DFT results

AgAl (Fd-3m, no. 227)
functional: DFT (PBEsol)
density of states within about 0.2 eV of the Fermi level: 0.297 states/eV per atom

Ta2WN3 (P-6m2), (11-20) surface, 8.7 Å film
functional: DFT (r2SCAN)
density of states within about 0.2 eV of the Fermi level: 0.365 states/eV per atom

Ba2NiCu (R3m), (11-20) surface, 8.6 Å film
functional: HISS
density of states within about 0.2 eV of the Fermi level: 0.637 states/eV per atom

BaYPd2Ga2 (P-3m1, no. 164)
functional: hybrid DFT (HSE06)
density of states within about 0.2 eV of the Fermi level: 0.624 states/eV per atom

Sc4GeS3 (I4/mmm, no. 139), (100) face, d_slab = 7.8 Å
functional: DFT (r2SCAN)
remark: doubtful
density of states within about 0.2 eV of the Fermi level: 0.332 states/eV per atom

RuWO5 (Pmma), (100) surface, 7.7 Å film
functional: rev-vdW-DF2
density of states within about 0.2 eV of the Fermi level: 0.407 states/eV per atom

Ir2Ni (I4/mmm, no. 139)
functional: DFT (LDA)
density of states within about 0.2 eV of the Fermi level: 1.293 states/eV per atom
mean Fermi velocity: 4.033 10⁵ m/s

Co4Cu, film with its surfaces parallel to the (110) planes, ~12 Å thick ({210} of the parent cubic lattice)
functional: DFT (r2SCAN)
density of states within about 0.2 eV of the Fermi level: 0.775 states/eV per atom
spin polarisation near the Fermi level: -64.52 %
largest spin moment on one atom: 2.130 μB

TiCoGe2 (P4/nmm, no. 129), (100) face, d_slab = 5.5 Å
functional: r2SCAN+rVV10
density of states within about 0.2 eV of the Fermi level: 0.743 states/eV per atom

ScGe2 (Cmcm, no. 63), (100) face, d_slab = 7.7 Å
functional: BEEF-vdW
density of states within about 0.2 eV of the Fermi level: 0.596 states/eV per atom

CaLa2Pt2 (P4/mbm), (100) surface, 4.0 Å film
functional: MS-B86bl
density of states within about 0.2 eV of the Fermi level: 0.964 states/eV per atom

ScRuIn, (10-10) film, about 11 Å thick (on the ordered crystal's own axes), with Si for the outermost In
functional: optB88-vdW
density of states within about 0.2 eV of the Fermi level: 0.698 states/eV per atom

Mn2AgAl3 (P4/mmm, no. 123)
functional: DFT (r2SCAN)
density of states within about 0.2 eV of the Fermi level: 0.413 states/eV per atom
spin polarisation near the Fermi level: -8.01 %
largest spin moment on one atom: 2.861 μB

W2Cr (Cmcm, no. 63), (001) face, d_slab = 8.7 Å
functional: DFT (PBEsol)
density of states within about 0.2 eV of the Fermi level: 0.943 states/eV per atom

Y5AsSb4 (I4/mmm, no. 139)
functional: vdW-DF3-opt1
density of states within about 0.2 eV of the Fermi level: 0.131 states/eV per atom

Y3PdAg2 (P4/mmm, no. 123)
functional: vdW-DF3-opt2
density of states within about 0.2 eV of the Fermi level: 0.730 states/eV per atom

Ag2Cu3Al8 (Cmmm, no. 65), (110) face, d_slab = 20.5 Å
functional: AM05
density of states within about 0.2 eV of the Fermi level: 0.277 states/eV per atom

V5Pd (C2/m, no. 12), (010) face, d_slab = 9.1 Å
functional: HISS
density of states within about 0.2 eV of the Fermi level: 0.640 states/eV per atom

Rh2Pd3, film with its surfaces parallel to the (0001) planes, ~11 Å thick ({111} of the parent cubic lattice)
functional: HISS
density of states within about 0.2 eV of the Fermi level: 1.002 states/eV per atom

IrCo4Pt (P-3m1), (11-20) surface, 7.8 Å film
functional: GAM
density of states within about 0.2 eV of the Fermi level: 1.093 states/eV per atom
spin polarisation near the Fermi level: -66.14 %
largest spin moment on one atom: 2.016 μB

Sc3RhGaAl2Sn2 (Amm2, no. 38)
functional: SG4
density of states within about 0.2 eV of the Fermi level: 0.336 states/eV per atom

SrLaIr2Ga2 (P-3m1, no. 164), (11-20) face, d_slab = 8.6 Å
functional: HSEsol
density of states within about 0.2 eV of the Fermi level: 0.462 states/eV per atom

rock-salt ThC (Fm-3m), (001) surface, 5.3 Å film
functional: rMS-RPBEl
density of states within about 0.2 eV of the Fermi level: 0.263 states/eV per atom

YAu6Al (C2/m, no. 12), (010) face, d_slab = 6.5 Å
functional: hybrid DFT (HSE06)
density of states within about 0.2 eV of the Fermi level: 0.305 states/eV per atom

ScCo2 (P63/mmc, no. 194), (10-10) face, d_slab = 12.4 Å
functional: HSE03
density of states within about 0.2 eV of the Fermi level: 0.356 states/eV per atom
spin polarisation near the Fermi level: 20.22 %
largest spin moment on one atom: 2.118 μB

PtTa2S4Se2 (C2/m, no. 12)
functional: HSE06+D3(BJ)
density of states within about 0.2 eV of the Fermi level: 0.117 states/eV per atom

Zr3SiO (Cmcm, no. 63), (100) face, d_slab = 3.5 Å
functional: r2SCAN+SOC
density of states within about 0.2 eV of the Fermi level: 0.494 states/eV per atom

Ag6Al (C2/m, no. 12), (001) face, d_slab = 12.6 Å
functional: DFT (PBEsol)
density of states within about 0.2 eV of the Fermi level: 0.280 states/eV per atom

FeCo2B (Pnma), (010) surface, 9.8 Å film
functional: DFT (r2SCAN)
density of states within about 0.2 eV of the Fermi level: 0.545 states/eV per atom
spin polarisation near the Fermi level: -43.24 %
largest spin moment on one atom: 2.893 μB

Sc4HfRu (P4/mmm, no. 123), (110) face, d_slab = 6.8 Å
functional: hybrid DFT (HSE06)
density of states within about 0.2 eV of the Fermi level: 1.088 states/eV per atom

Sr3Cu2Ga7 (C2/m, no. 12), (100) face, d_slab = 13.7 Å
functional: optB88-vdW
remark: doubtful
density of states within about 0.2 eV of the Fermi level: 0.386 states/eV per atom

L12 TiPd3, (311) face, d_slab = 5.8 Å
functional: DFT (PBEsol)
density of states within about 0.2 eV of the Fermi level: 0.577 states/eV per atom